Calculated properties

compound & system & method & remark & result \\
\hline
a-SiO$_{2}$ slab with a trimethylsilyloxy surface density of 2.1/nm² and a surface OH density of 2.1/nm² & etch step (*O)3Si(OH) + HF(g) + NH3(g) → (*O)3SiF + H2O(g) + NH3(g) (HF replacing OH, with NH3 as the proton's relay), four-coordinate Si site, Si-O = 1.60/1.61/1.62/1.65 Å in the initial state, 1.62 Å bond dissociates, 1.45 nm² periodic cell & HSE06-D3(BJ)//r2SCAN+rVV10 with a CCSD(T) cluster correction & not checked against measurements; a proton is already shared or passed in the adsorbed state; one patch of a glass that a learned potential made; one site of one small amorphous model & total binding energy of the two coadsorbed reactants relative to the free molecules and surface (negative if bound) -1.21 eV \\
(2×1) Ge(100) with one bromine atom chemisorbed on each atom of the surface dimers & etch step (*Ge)2(*GeBr)GeBr + H2O(g) + H2O(g) → (*Ge)2(*GeBr)Ge(OH) + HBr(g) + H2O(g) (H2O replacing Br, with a second H2O as the proton's relay), supercell cross-section 1.28 nm² & HSE06-D3(BJ)//r2SCAN+rVV10 & not checked against measurements & total binding energy of the two coadsorbed reactants relative to the free molecules and surface (negative if bound) -0.85 eV; overall reaction energy (isolated reactants to isolated products) 0.88 eV; ΔE$_{rxn}$ from isolated reactants to adsorbed products (before desorption) 0.13 eV; ΔE for desorbing both volatile reaction products 0.76 eV \\
β-Si$_{3}$N$_{4}$(0001) surface with 6.0 NH$_{2}$/nm² and 6.0 NH/nm² & reaction N-WCl4* + NH3 + NH3 → N-WCl3(NH2)* + NH3·HCl (co-reactant's ligand exchange; following N-H* + WCl5 → N-WCl4* + HCl; the grafted W is bonded to one N of the surface; one surface proton has also moved), periodic surface cell, 1.50 nm² & r2SCAN+rVV10 & not checked against measurements & adsorption energy of both molecules together, before reaction, negative if bound -1.37 eV; energy of reaction from isolated reactants to adsorbed products, before any product desorbs -0.69 eV \\